Relaxed structures from a DFT study of these cases:
- C on O's site with added H near the interface of amorphous HfO2 on amorphous InGaZnO4
- C on O's site near the interface of amorphous HfO2 on amorphous InGaZnO4

They can include metastable forms and reference structures, such as a clean host or a free molecule. Learned potentials proposed many of the starting structures, and made any amorphous part.

A periodic cell (CGa20HHf40In20O159Zn20, charge +1), relaxed in r2SCAN:
261
Lattice="11 0 0 0 11 0 0 0 26.3517" pbc="T T T"
O 7.814 0.937 0.031
Zn 7.181 5.04 0.005
Ga 1.935 5.543 0.231
O 5.974 8.301 0.214
O 10.723 7.715 0.273
O 5.255 10.948 0.38
O 3.952 5.735 0.498
H 10.478 5.686 0.596
O 3.324 8.268 0.668
C 0.208 6.484 0.775
In 9.65 2.348 0.947
Zn 5.268 1.867 1.044
O 7.689 9.631 1.619
In 9.755 9.2 1.682
O 0.722 10 1.683
In 1.811 0.867 1.826
Zn 6.986 7.541 1.758
In 4.734 9.491 1.808
O 7.043 5.45 1.874
O 0.606 2.512 1.995
Zn 7.388 0.517 2.085
O 3.645 1.978 2.156
O 6.63 2.329 2.34
O 1.963 5.121 2.27
O 8.811 7.363 2.51
In 3.614 6.498 2.561
O 9.196 1.009 2.711
O 9.214 3.766 2.667
Ga 0.641 6.488 2.659
O 3.137 10.334 2.832
Zn 2.939 3.548 2.933
Zn 6.102 4.028 2.922
Ga 8.687 5.514 2.887
O 5.315 7.722 2.894
O 1.876 7.729 3.147
O 5.838 10.769 3.345
O 4.489 4.703 3.572
Ga 1.52 9.509 3.579
Zn 4.183 0.807 3.704
In 0.183 3.696 3.683
Zn 8.204 2.41 3.856
O 10.464 5.802 3.924
O 10.382 9.268 3.851
O 1.211 0.459 4.049
In 10.179 0.351 4.541
O 7.771 5.923 4.58
O 1.998 3.722 4.696
In 9.216 7.69 4.665
Ga 6.824 10.338 4.816
O 3.637 6.705 4.94
In 5.793 7.186 4.864
O 6.803 3.209 5.026
O 7.318 8.614 5.031
O 8.171 0.584 5.248
O 10.197 2.583 5.161
O 3.759 1.602 5.391
O 2.038 9.329 5.447
In 3.617 4.668 5.587
Ga 7.28 4.727 5.925
In 2.004 0.553 6.064
Zn 5.445 2.064 6.053
Ga 2.977 7.916 6.13
O 5.963 0.015 6.315
O 5.678 5.583 6.312
O 10.952 10.715 6.477
O 9.931 7.54 6.598
O 4.761 8.379 6.678
Zn 0.441 8.791 6.841
Ga 10.669 3.018 6.89
Ga 7.759 0.924 7.081
O 8.343 4.867 7.421
O 0.088 4.718 7.462
O 1.848 7.372 7.451
Ga 4.864 10.069 7.454
O 1.019 1.884 7.597
O 3.312 4.459 7.618
Ga 9.789 6.049 7.62
O 9.213 2.142 7.739
O 6.483 2.196 7.692
O 3.127 10.638 7.687
Zn 5.556 6.897 7.773
Zn 1.753 5.553 8.142
O 8.471 10.568 8.098
In 10.413 0.381 8.435
O 7.195 7.241 8.714
O 0.594 9.513 8.843
In 7.836 3.404 8.931
O 5.735 10.354 9.027
Zn 2.042 2.234 9.159
Ga 4.229 4.479 9.305
O 4.521 6.385 9.298
In 7.564 9.165 9.276
Ga 2.381 9.956 9.264
Zn 5.524 1.338 9.434
O 10.264 6.644 9.36
O 3.955 2.624 9.554
O 6.123 4.434 10.029
O 3.652 8.853 9.986
O 2.39 5.374 10.14
Ga 10.893 8.312 10.083
O 2.17 0.429 10.291
O 7.193 1.914 10.289
O 10.109 0.922 10.407
O 8.997 3.951 10.625
In 6.344 6.563 10.581
Ga 3.151 7.11 10.561
O 9.278 9.023 10.624
Ga 9.627 5.672 10.805
O 1.377 2.719 10.955
O 1.394 7.906 11.085
O 6.495 8.759 11.117
Ga 4.913 9.81 11.089
O 5.079 0.63 11.302
In 8.342 0.626 11.383
Zn 0.657 0.61 11.561
In 3.414 1.802 11.574
Zn 6.788 3.334 11.702
Ga 1.715 4.374 11.657
O 8.189 6.424 11.652
O 10.995 5.181 11.929
O 4.556 6.727 11.902
O 3.533 3.892 12.122
In 9.856 3.235 12.483
In 8.593 8.446 12.575
O 0.288 9.974 12.601
O 4.196 9.383 12.759
O 7.942 2.166 12.912
Ga 4.484 5.195 12.893
Ga 1.06 8.344 12.966
O 8.165 10.513 13.085
O 10.795 1.571 13.212
O 6.222 4.532 13.165
O 2.683 1.02 13.355
O 10.402 7.48 13.362
Zn 5.506 8.215 13.429
O 2.011 6.703 13.453
O 1.222 3.929 13.594
Zn 7.781 5.808 13.725
O 7.214 7.635 13.859
O 9.397 4.608 14.03
Zn 10.259 10.745 13.983
Hf 0.237 5.728 14.135
Zn 3.305 10.313 14.149
Hf 1.445 2.127 14.462
Hf 7.477 1.025 14.67
O 4.263 5.513 14.717
O 1.859 8.876 14.736
O 5.696 2.303 15.08
Hf 2.999 7.137 15.251
O 4.72 8.22 15.284
Hf 5.705 4.278 15.405
O 9.016 10.963 15.475
O 0.689 0.365 15.57
O 7.362 5.272 15.726
O 6.106 10.874 15.691
O 8.461 2.42 15.794
O 2.897 2.645 15.836
O 1.651 5.662 15.847
O 0.126 2.867 15.933
O 10.209 6.07 15.922
O 3.388 10.732 16.067
Hf 9.201 4.328 16.235
Hf 4.522 1.308 16.491
Hf 10.058 1.239 16.673
Hf 5.844 9.093 16.698
Hf 1.336 9.757 16.687
O 7.555 8.181 16.9
O 2.434 7.887 17.102
O 10.816 8.332 17.153
O 5.386 4.324 17.335
Hf 1.753 3.41 17.439
Hf 0.595 6.465 17.447
O 10.856 4.384 17.691
O 5.111 7.442 17.873
O 10.431 10.658 17.921
O 5.83 1.497 18.012
O 8.295 4.704 18.029
Hf 6.758 6.175 18.149
Hf 9.043 8.868 18.134
O 3.47 2.353 18.253
O 9.365 2.093 18.399
O 2.219 10.27 18.362
O 1.048 1.936 18.52
O 2.098 5.197 18.544
O 5.124 9.95 18.483
O 7.955 10.506 18.611
Hf 3.619 8.521 18.952
Hf 5.226 3.244 19.112
O 8.082 7.303 19.192
O 10.548 6.193 19.326
Hf 9.759 3.963 19.378
Hf 2.548 0.917 19.622
O 1.716 7.781 19.559
Hf 6.291 0.276 19.737
Hf 9.601 0.52 19.721
O 5.854 5.335 19.696
O 6.86 2.505 20.115
O 9.958 8.974 20.06
O 4.544 1.321 20.344
Hf 1.337 5.808 20.336
O 0.447 0.229 20.649
O 4.281 7.632 20.648
O 3.015 9.973 20.552
O 0.459 4.048 20.653
O 4.171 3.86 20.754
O 8.682 4.968 20.761
Hf 0.944 9.149 20.819
O 9.573 2.34 20.905
O 8.075 0.136 21.012
Hf 9.165 7.041 20.982
O 2.263 2.047 21.328
O 5.847 10.047 21.435
Hf 4.666 5.722 21.515
O 0.207 7.196 21.641
Hf 7.546 3.523 21.71
O 7.556 8.016 21.834
Hf 0.383 2.344 21.878
O 2.549 5.969 21.939
Hf 4.124 9.264 22.247
Hf 4.123 2.337 22.269
O 6.503 5.197 22.285
O 2.09 8.776 22.469
Hf 7.611 9.959 22.587
O 3.958 0.255 22.847
O 6.175 2.385 22.856
O 8.98 6.334 22.973
O 9.649 9.269 23.059
O 4.168 4.325 23.165
O 5.03 7.399 23.174
Hf 1.53 7.059 23.333
O 8.601 3.3 23.403
O 0.661 1.014 23.453
O 0.408 3.562 23.483
Hf 7.053 6.718 23.526
O 8.626 0.545 23.756
O 6.253 0.017 24.342
O 3.298 2.203 24.269
O 0.017 6.274 24.374
O 7.491 8.594 24.361
Hf 10.373 10.78 24.369
Hf 9.742 4.584 24.53
O 3.91 9.283 24.536
Hf 7.359 1.999 24.628
O 0.606 8.984 24.581
Hf 9.679 7.839 24.683
O 2.757 6.457 24.79
Hf 4.154 0.287 24.854
Hf 1.188 2.38 25.043
Hf 4.223 4.155 25.098
O 5.793 5.732 25.058
O 8.474 6.202 25.326
Hf 4.46 7.407 25.422
O 5.534 2.703 25.64
O 9.286 9.603 25.846
O 10.799 1.074 25.916
O 8.265 3.499 25.857
O 10.8 3.66 25.925
O 2.381 3.863 25.907
Hf 7.179 9.976 25.927
O 2.418 0.377 26.07
In 1.687 9.277 26.311

A periodic cell (CGa20HHf40In20O159Zn20, charge +1), relaxed in r2SCAN:
261
Lattice="11 0 0 0 11 0 0 0 26.3517" pbc="T T T"
O 7.882 0.97 0.023
In 1.754 9.164 0.133
O 6.079 8.329 0.163
O 4.436 5.652 0.429
O 5.278 10.996 0.401
O 3.46 8.18 0.682
Ga 1.002 4.516 0.779
In 9.502 2.307 0.927
C 10.649 6.001 0.911
Zn 5.291 1.975 1.019
O 0.184 7.331 1.281
O 7.72 9.743 1.604
O 7.241 5.463 1.708
Zn 6.977 7.489 1.73
O 0.719 10.056 1.713
In 1.813 0.975 1.799
In 9.764 9.178 1.805
In 4.808 9.542 1.837
O 0.763 2.844 1.914
Zn 7.374 0.574 2.143
O 3.653 2.084 2.131
Ga 9.124 5.595 2.152
In 3.775 6.49 2.247
O 6.682 2.413 2.3
O 2.026 5.29 2.277
O 8.729 7.449 2.555
O 9.249 1.039 2.723
O 9.266 3.766 2.663
O 3.163 10.46 2.748
Zn 6.314 4.192 2.921
Ga 0.902 6.697 2.922
O 5.357 7.755 2.861
Zn 3.059 3.653 3.011
O 2.175 7.902 3.168
O 5.846 10.83 3.377
O 4.615 4.812 3.535
Ga 1.608 9.63 3.586
Zn 4.206 0.904 3.671
In 0.159 3.789 3.781
Zn 8.264 2.48 3.894
O 10.576 5.909 3.884
O 10.421 9.227 3.922
O 1.199 0.564 4.005
In 10.175 0.314 4.564
O 7.63 5.971 4.646
O 2.032 3.834 4.678
In 9.118 7.568 4.65
In 5.785 7.136 4.84
Ga 6.815 10.344 4.85
O 6.835 3.205 5.049
O 3.664 6.738 5.011
O 7.272 8.626 5.056
O 10.203 2.608 5.189
O 8.179 0.592 5.258
O 3.755 1.672 5.369
O 2.117 9.451 5.44
In 3.652 4.736 5.632
Zn 5.455 2.1 6.042
Ga 7.246 4.748 5.951
In 2.019 0.616 6.072
Ga 2.996 7.993 6.133
O 5.955 0.059 6.334
O 5.611 5.505 6.413
O 10.981 10.739 6.479
O 9.897 7.548 6.583
O 4.755 8.428 6.738
Zn 0.399 8.807 6.816
Ga 10.64 3.051 6.932
Ga 7.744 0.947 7.09
O 8.33 4.875 7.445
O 1.809 7.432 7.407
O 0.064 4.76 7.457
Ga 4.862 10.114 7.483
O 1.004 1.917 7.607
Ga 9.75 6.082 7.634
O 6.466 2.218 7.707
O 3.231 4.462 7.652
O 3.136 10.721 7.717
O 9.197 2.155 7.757
Zn 5.545 6.925 7.767
Zn 1.722 5.618 8.131
O 8.468 10.584 8.098
In 10.409 0.4 8.438
O 7.193 7.249 8.71
O 0.584 9.541 8.848
In 7.808 3.43 8.939
O 5.739 10.384 9.057
Zn 2.028 2.28 9.166
Ga 4.192 4.512 9.304
O 4.504 6.413 9.302
In 7.559 9.175 9.269
Ga 2.37 9.995 9.263
Zn 5.506 1.375 9.443
O 10.257 6.669 9.369
O 3.939 2.654 9.574
O 6.097 4.453 10.05
O 3.636 8.883 9.985
Ga 10.886 8.341 10.088
O 2.377 5.406 10.155
O 2.152 0.459 10.302
O 7.181 1.934 10.29
O 10.101 0.94 10.41
O 8.989 3.967 10.627
In 6.332 6.575 10.574
Ga 3.144 7.138 10.568
O 9.265 9.044 10.625
Ga 9.616 5.689 10.807
O 1.35 2.751 10.963
O 1.383 7.921 11.091
O 6.485 8.764 11.114
Ga 4.913 9.838 11.076
O 5.067 0.658 11.317
In 8.328 0.636 11.367
Zn 0.643 0.614 11.566
In 3.394 1.822 11.58
Zn 6.779 3.345 11.704
Ga 1.698 4.403 11.665
O 8.176 6.436 11.653
O 10.977 5.201 11.94
O 4.55 6.742 11.913
O 3.501 3.903 12.155
In 9.851 3.239 12.476
In 8.568 8.45 12.567
O 0.273 9.969 12.593
O 4.189 9.397 12.743
O 7.928 2.171 12.903
Ga 4.477 5.204 12.892
Ga 1.043 8.339 12.967
O 8.125 10.517 13.062
O 10.763 1.562 13.216
O 6.218 4.541 13.175
O 2.653 1.018 13.35
O 1.996 6.69 13.445
O 10.38 7.489 13.378
Zn 5.49 8.213 13.404
O 1.172 3.922 13.607
Zn 7.774 5.82 13.743
O 7.197 7.639 13.863
O 9.368 4.607 14.036
Zn 10.235 10.726 13.967
Hf 0.213 5.732 14.14
Zn 3.286 10.309 14.13
Hf 1.415 2.118 14.459
Hf 7.443 1.003 14.634
O 4.254 5.496 14.722
O 1.851 8.862 14.732
O 5.668 2.276 15.04
Hf 2.994 7.124 15.239
O 4.71 8.209 15.265
Hf 5.699 4.251 15.379
O 8.973 10.917 15.446
O 0.666 0.336 15.555
O 6.08 10.852 15.674
O 8.43 2.392 15.765
O 2.865 2.618 15.838
O 7.337 5.272 15.778
O 1.64 5.66 15.834
O 0.094 2.82 15.95
O 10.195 6.043 15.939
O 3.363 10.718 16.052
Hf 9.203 4.288 16.234
Hf 4.508 1.285 16.468
Hf 10.014 1.187 16.628
Hf 5.847 9.063 16.678
Hf 1.345 9.745 16.685
O 7.571 8.183 16.851
O 2.447 7.862 17.103
O 10.834 8.299 17.138
O 5.35 4.237 17.302
Hf 0.613 6.438 17.444
Hf 1.748 3.361 17.461
O 10.875 4.359 17.68
O 5.132 7.393 17.843
O 10.457 10.627 17.888
O 5.825 1.44 17.99
O 8.31 4.627 18.029
Hf 6.77 6.106 18.089
Hf 9.053 8.828 18.093
O 3.465 2.283 18.239
O 9.368 2.043 18.364
O 2.247 10.251 18.358
O 2.114 5.149 18.543
O 5.141 9.894 18.489
O 1.043 1.953 18.631
O 7.981 10.469 18.601
Hf 3.631 8.468 18.941
Hf 5.219 3.185 19.087
O 8.113 7.235 19.114
O 10.574 6.141 19.326
Hf 9.799 3.892 19.36
Hf 2.564 0.867 19.636
O 5.858 5.258 19.638
O 1.724 7.742 19.567
Hf 6.304 0.241 19.714
Hf 9.636 0.473 19.687
O 9.993 8.909 20.029
O 6.866 2.44 20.074
O 4.55 1.269 20.338
Hf 1.36 5.759 20.345
O 4.29 7.563 20.616
O 3.002 9.908 20.578
O 0.454 0.167 20.668
O 4.168 3.803 20.734
O 0.47 4.009 20.694
O 8.701 4.898 20.716
O 9.598 2.283 20.864
Hf 9.226 6.977 20.89
Hf 0.956 9.079 20.872
O 8.114 0.115 20.996
O 2.277 1.984 21.36
O 5.873 10.024 21.442
Hf 4.674 5.655 21.473
Hf 7.549 3.471 21.646
O 0.252 7.138 21.655
O 7.652 8.022 21.74
Hf 0.391 2.26 21.86
O 2.583 5.906 21.931
O 6.53 5.164 22.202
Hf 4.131 2.313 22.293
Hf 4.133 9.245 22.256
O 2.1 8.709 22.55
Hf 7.643 9.912 22.529
O 6.191 2.334 22.809
O 3.985 0.225 22.867
O 9.03 6.292 22.873
O 9.779 9.228 23.039
O 5.099 7.455 23.099
O 4.192 4.266 23.16
O 8.612 3.208 23.336
Hf 7.069 6.708 23.415
Hf 1.63 6.951 23.398
O 0.644 0.886 23.464
O 0.406 3.446 23.493
O 8.644 0.41 23.861
O 3.247 2.156 24.278
O 7.539 8.604 24.27
O 6.247 0.055 24.396
Hf 9.694 4.524 24.448
O 0.043 6.18 24.351
Hf 9.693 7.766 24.486
Hf 10.4 10.693 24.466
Hf 7.312 1.989 24.599
O 3.938 9.255 24.556
O 2.982 6.312 24.692
O 5.851 5.75 24.84
O 0.61 8.752 24.81
Hf 4.159 0.242 24.882
Hf 1.23 2.249 25.001
Hf 4.1 4.277 25.144
O 8.438 6.178 25.156
Hf 4.573 7.375 25.371
O 5.532 2.81 25.603
O 8.256 3.523 25.773
O 10.758 3.567 25.907
O 9.349 9.334 25.91
Hf 7.26 9.973 25.918
O 10.818 1.021 25.977
O 2.32 3.755 26.034
O 2.401 0.321 26.08
Zn 7.03 5.013 26.219
H 10.243 6.091 26.275

A periodic cell (CGa20HHf40In20O159Zn20, charge +1), relaxed in r2SCAN:
261
Lattice="11 0 0 0 11 0 0 0 26.3517" pbc="T T T"
O 7.878 1.062 0.073
H 9.812 5.603 0.077
O 6.052 8.421 0.207
O 5.269 0.067 0.417
O 4.463 5.739 0.412
O 10.454 7.487 0.426
Ga 1.032 4.901 0.555
O 3.436 8.298 0.646
C 10.474 6.103 0.781
In 9.593 2.339 0.892
Zn 5.231 2.001 1.029
O 7.757 9.746 1.61
O 7.29 5.613 1.685
O 0.757 9.987 1.711
Zn 6.98 7.59 1.767
In 9.787 9.137 1.762
In 4.777 9.618 1.845
In 1.817 0.903 1.929
O 0.622 2.596 1.899
Zn 7.366 0.638 2.079
In 3.594 6.646 2.072
O 3.639 2.047 2.232
O 2.026 5.212 2.155
O 6.555 2.58 2.307
Ga 9.263 5.707 2.312
O 9.202 3.826 2.578
Zn 6.127 4.415 2.643
O 8.733 7.498 2.671
O 9.122 1.16 2.838
Zn 3.065 3.721 2.848
O 5.24 7.785 2.888
O 3.137 10.381 2.936
O 1.898 7.677 3.062
O 5.88 10.925 3.253
O 4.548 5.013 3.552
Ga 1.478 9.434 3.597
Zn 8.026 2.635 3.717
In 10.994 3.52 3.672
Zn 4.197 0.907 3.814
Ga 1.404 6.065 3.895
O 10.389 9.283 3.925
O 10.57 5.786 3.993
O 1.151 0.527 4.095
O 1.835 4.085 4.44
In 10.069 0.329 4.606
O 7.659 5.95 4.681
In 5.782 7.032 4.741
In 9.125 7.603 4.711
Ga 6.7 10.304 4.787
O 7.193 8.598 5.061
O 6.866 3.114 5.175
O 2.747 6.332 5.242
O 10.19 2.518 5.268
O 8.066 0.416 5.409
O 3.656 2.078 5.391
O 1.896 9.25 5.48
In 3.571 4.39 5.656
Ga 7.197 4.722 5.943
O 5.338 10.969 5.851
Zn 5.472 1.989 6.043
In 1.921 0.562 6.08
O 5.479 5.495 6.263
Ga 2.775 7.826 6.26
O 4.609 8.206 6.516
O 9.872 7.545 6.643
O 10.891 10.776 6.55
Zn 0.31 8.852 6.904
Ga 10.654 3.061 6.954
Ga 7.922 0.965 7.159
Ga 4.737 9.955 7.241
O 0.028 4.772 7.475
O 8.244 4.854 7.47
O 1.02 1.923 7.618
O 3.035 10.578 7.632
O 6.48 2.018 7.698
O 3.162 4.357 7.704
Ga 9.676 6.056 7.67
Zn 5.48 6.846 7.71
O 9.234 2.193 7.842
O 1.786 7.497 7.765
Zn 1.702 5.59 8.169
O 8.524 10.638 8.273
In 10.471 0.447 8.567
O 7.137 7.2 8.637
O 5.763 10.267 8.687
O 0.514 9.558 8.902
In 7.741 3.39 8.959
Zn 2.1 2.26 9.136
In 7.516 9.124 9.198
Ga 2.343 9.896 9.242
Zn 5.52 1.173 9.349
Ga 4.171 4.438 9.334
O 4.474 6.348 9.258
O 10.19 6.637 9.399
O 4.002 2.556 9.551
O 6.078 4.417 10.024
O 3.635 8.821 9.976
Ga 10.844 8.303 10.102
O 2.385 5.324 10.182
O 2.151 0.391 10.251
O 7.121 1.872 10.301
O 10.094 1.021 10.524
In 6.316 6.541 10.532
Ga 3.115 7.07 10.528
O 9.221 9.033 10.624
O 8.912 3.932 10.655
Ga 9.6 5.633 10.84
O 1.416 2.671 10.953
O 6.451 8.73 11.038
O 1.371 7.881 11.065
O 5.051 0.48 11.187
Ga 4.841 9.682 11.155
In 8.284 0.547 11.346
In 3.446 1.736 11.532
Zn 0.69 0.601 11.585
O 8.151 6.413 11.641
Zn 6.787 3.3 11.706
Ga 1.734 4.314 11.685
O 10.982 5.092 11.921
O 4.548 6.692 11.867
O 3.578 3.827 12.105
In 9.834 3.145 12.443
In 8.582 8.414 12.569
O 0.291 9.939 12.579
O 4.173 9.292 12.821
O 7.931 2.103 12.898
Ga 4.497 5.162 12.863
Ga 1.06 8.307 12.952
O 8.118 10.465 13.072
O 6.236 4.502 13.155
O 2.709 0.979 13.326
O 10.825 1.551 13.253
O 10.398 7.43 13.319
O 2.009 6.675 13.431
Zn 5.513 8.153 13.486
O 1.282 3.909 13.596
Zn 7.796 5.763 13.709
O 7.226 7.593 13.869
O 9.409 4.551 14.007
Zn 10.292 10.709 13.974
Hf 0.244 5.683 14.108
Zn 3.283 10.283 14.172
Hf 1.489 2.102 14.455
Hf 7.489 0.974 14.649
O 4.28 5.495 14.686
O 1.855 8.841 14.734
O 5.718 2.263 15.06
Hf 3.005 7.111 15.235
O 4.736 8.18 15.322
Hf 5.71 4.241 15.38
O 9.036 10.903 15.444
O 0.728 0.325 15.555
O 7.374 5.228 15.721
O 6.122 10.833 15.687
O 8.494 2.371 15.756
O 2.938 2.614 15.83
O 1.676 5.633 15.823
O 0.171 2.819 15.935
O 10.23 6.026 15.896
O 3.403 10.705 16.074
Hf 9.225 4.28 16.211
Hf 4.556 1.272 16.487
Hf 10.079 1.19 16.622
Hf 5.884 9.059 16.714
Hf 1.363 9.73 16.708
O 7.595 8.145 16.887
O 2.458 7.853 17.099
O 10.845 8.288 17.138
O 5.387 4.269 17.306
Hf 1.793 3.373 17.443
Hf 0.629 6.426 17.423
O 10.902 4.36 17.663
O 5.163 7.412 17.887
O 10.505 10.626 17.882
O 5.878 1.466 17.999
O 8.341 4.65 18.003
Hf 6.817 6.131 18.117
Hf 9.086 8.829 18.123
O 3.506 2.296 18.237
O 9.407 2.047 18.349
O 2.269 10.254 18.372
O 2.141 5.161 18.528
O 5.178 9.927 18.496
O 1.08 1.962 18.605
O 8.015 10.476 18.596
Hf 3.672 8.493 18.96
Hf 5.258 3.207 19.09
O 8.148 7.252 19.159
Hf 9.835 3.896 19.346
O 10.616 6.17 19.312
Hf 2.599 0.891 19.641
O 1.781 7.766 19.576
Hf 6.355 0.271 19.731
Hf 9.694 0.487 19.686
O 5.905 5.278 19.654
O 10.034 8.942 20.037
O 6.903 2.47 20.091
O 4.592 1.31 20.342
Hf 1.405 5.79 20.332
O 4.341 7.608 20.639
O 3.064 9.951 20.576
O 0.516 0.189 20.658
O 4.193 3.852 20.724
O 0.495 4.052 20.682
O 8.725 4.912 20.674
O 9.665 2.292 20.845
Hf 9.28 6.969 20.923
Hf 1.003 9.113 20.857
O 8.169 0.129 20.986
O 2.309 2.038 21.34
Hf 4.704 5.699 21.481
O 5.933 10.056 21.459
O 0.287 7.169 21.645
Hf 7.562 3.542 21.653
O 7.725 8.03 21.782
Hf 0.431 2.327 21.873
O 2.607 5.954 21.932
O 6.552 5.227 22.21
Hf 4.154 2.373 22.283
Hf 4.182 9.309 22.269
O 2.145 8.757 22.529
Hf 7.73 9.941 22.546
O 6.206 2.412 22.829
O 4.028 0.299 22.86
O 9.077 6.192 22.864
O 4.216 4.337 23.146
O 5.15 7.545 23.137
O 9.777 9.267 23.089
O 8.65 3.259 23.309
Hf 7.162 6.758 23.423
Hf 1.633 7.018 23.382
O 0.716 0.988 23.461
O 0.433 3.535 23.495
O 8.642 0.515 23.812
O 3.285 2.236 24.282
O 7.552 8.665 24.327
O 6.264 0.148 24.434
Hf 9.746 4.599 24.411
O 0.078 6.272 24.402
Hf 10.414 10.775 24.392
Hf 7.346 2.063 24.593
O 3.947 9.358 24.566
O 2.999 6.431 24.693
O 0.663 8.936 24.735
O 5.883 5.805 24.834
Hf 9.74 7.85 24.755
Hf 4.203 0.353 24.875
Hf 1.264 2.329 25.042
Hf 4.16 4.348 25.126
O 8.429 6.262 25.137
Hf 4.624 7.461 25.321
O 5.539 2.863 25.626
O 8.311 3.588 25.739
O 10.832 1.088 25.92
O 10.846 3.655 25.925
O 9.358 9.62 25.88
Hf 7.27 10.049 25.933
O 2.351 3.914 25.994
O 2.451 0.454 26.128
Zn 7.116 5.099 26.213
In 1.818 9.367 26.349
